Computed values

1. EtOH adsorbed on bare Re(0001), coverage 0.95 per nm², intact: vdW-DF2 shortest bond from adsorbate O to surface Re 2.46 Å